Computed values

DFT (PBE) predicts that PtRu3Ni2Si3 in No. 38 (remark: doubtful: it includes the strain energy of another functional's geometry) has a formation energy per atom of -0.49 eV/atom.
PBE+D3(BJ) predicts that SrHF in F-43m (remark: doubtful: the result may have an error that comes from the set-up or the analysis) has a highest Gamma-point phonon wavenumber of the calculated cell of 988.1 cm⁻¹.
PW91 gives Li2TaNbO6 in No. 146 (remark: doubtful: it includes the strain energy of another functional's geometry) a formation energy per atom of -2.70 eV/atom.
DFT (PBEsol) predicts that a neutral tungsten-site vacancy in W2MoSi6 in No. 69 (relative to the pure elements, supercell of 27 atoms) (remark: doubtful: it includes the strain energy of another functional's geometry) has an energy of formation of 3.57 eV.